Simulation summary

Ta4InGeN2 [P-6m2], on the lattice of V4InGeN2 | r2SCAN meta-GGA | density of states within about 0.2 eV of the Fermi level 0.362 states/eV per atom
NbSi3CGe3 [Pmm2, no. 25] | GFN1-xTB (tight binding) | density of states within about 0.2 eV of the Fermi level 1.084 states/eV per atom | shear modulus (Hill average) 23.19 GPa | Young's modulus (Hill average) 63.88 GPa | Poisson's ratio (Hill average) 0.377 | longitudinal speed of sound in a polycrystal 5.254 km/s | transverse speed of sound in a polycrystal 2.332 km/s
Mg2AuIn [P4/mmm, no. 123] | HSE06 hybrid DFT | density of states within about 0.2 eV of the Fermi level 0.287 states/eV per atom | mean Fermi velocity 13.00 10⁵ m/s
TiAg [Pmma], +2.4% biaxial strain in the (010) plane | LDA+SOC | density of states within about 0.2 eV of the Fermi level 1.545 states/eV per atom | largest spin moment on one atom 0.156 μB | largest orbital moment on one atom, in size 0.002 μB
Ta3W5 [Cmmm, no. 65] | HSE06 hybrid DFT | density of states within about 0.2 eV of the Fermi level 0.489 states/eV per atom
Al4NAs3 [Amm2, no. 38], +1.5% biaxial strain in the (001) plane, other dimensions held | r2SCAN meta-GGA (remark: doubtful: the average over energy may be far from the value at the Fermi level itself, and can even change the other way) | density of states within about 0.2 eV of the Fermi level 0.078 states/eV per atom
SrMn2Sb2 [P-3m1] | PBEsol+SOC (remark: not the ground state) | density of states within about 0.2 eV of the Fermi level 1.187 states/eV per atom | largest spin moment on one atom 3.182 μB | largest orbital moment on one atom, in size 0.041 μB
CsLiHgF6 [P3m1] | mTASK (remark: doubtful: the average over energy may be far from the value at the Fermi level itself, and can even change the other way) | density of states within about 0.2 eV of the Fermi level 0.952 states/eV per atom
VCo3Al2 [P4/mmm, no. 123] | r2SCAN meta-GGA | density of states within about 0.2 eV of the Fermi level 0.568 states/eV per atom | spin polarisation near the Fermi level 77.13 % | largest spin moment on one atom 1.029 μB
BaCd4La [F-43m, no. 216] | HSE06 hybrid DFT | density of states within about 0.2 eV of the Fermi level 0.611 states/eV per atom
Pt2Si [I4/mmm, no. 139], +1% uniaxial strain along [001] | DFT (PBEsol) | density of states within about 0.2 eV of the Fermi level 0.244 states/eV per atom | mean Fermi velocity 10.79 10⁵ m/s | Drude plasma energy (mean over directions) 7.303 eV | Drude plasma energy (in the basal plane) 6.107 eV | Drude plasma energy (along c) 9.243 eV | resistivity times mean free path, ρλ (mean over directions) 10.79 10⁻¹⁶ Ω m²
Bi3Sb2Se [P-3m1, no. 164] | BEEF-vdW | density of states within about 0.2 eV of the Fermi level 0.688 states/eV per atom
hexagonal CoS | HSE06 hybrid DFT | density of states within about 0.2 eV of the Fermi level 0.320 states/eV per atom | mean Fermi velocity 5.064 10⁵ m/s
Cd2WMoN4 [P-6m2, no. 187] | r2SCAN meta-GGA | density of states within about 0.2 eV of the Fermi level 0.104 states/eV per atom
Ba2IrCu [R3m, no. 160], at 2 GPa | HSE03+SOC | density of states within about 0.2 eV of the Fermi level 0.337 states/eV per atom
CsCl-type RhAl, +2% biaxial strain in the (111) plane, other dimensions held | SCAN | density of states within about 0.2 eV of the Fermi level 0.269 states/eV per atom | mean Fermi velocity 5.590 10⁵ m/s | energy relative to the unstrained cell 16.16 meV/atom | mean in-plane stress, positive in tension 9.717 GPa
Ti3TaN [Pm-3m, no. 221], on the lattice of Hf3TaN | MS0 | density of states within about 0.2 eV of the Fermi level 0.641 states/eV per atom
Sc6AlSn [P4/mmm, no. 123] | SCAN | density of states within about 0.2 eV of the Fermi level 1.710 states/eV per atom
Ta2V2WMn [P4mm, no. 99] | DFT (PBEsol) | density of states within about 0.2 eV of the Fermi level 0.780 states/eV per atom | shear modulus (Hill average) 76.28 GPa | Young's modulus (Hill average) 206.6 GPa | elastic constant C11 378.4 GPa | elastic constant C12 173.4 GPa | elastic constant C13 161.7 GPa
ScGe2 [Cmcm, no. 63], +2% biaxial strain in the (001) plane | DFT (PBEsol) | density of states within about 0.2 eV of the Fermi level 0.417 states/eV per atom | energy relative to the unstrained cell 7.086 meV/atom | mean in-plane stress, positive in tension 2.982 GPa
Ti3W5 [Cmmm] | AM05 | density of states within about 0.2 eV of the Fermi level 1.190 states/eV per atom
LaAg2GeSi [I4mm, no. 107], +1.2% biaxial strain in the (001) plane | HISS | density of states within about 0.2 eV of the Fermi level 0.205 states/eV per atom | energy relative to the unstrained cell 3.127 meV/atom | mean in-plane stress, positive in tension 1.873 GPa
WMoSn [I4/mmm, no. 139], at 1.5 GPa | LDA (VWN) | density of states within about 0.2 eV of the Fermi level 0.353 states/eV per atom
Heusler HfAu2In | WC | density of states within about 0.2 eV of the Fermi level 0.313 states/eV per atom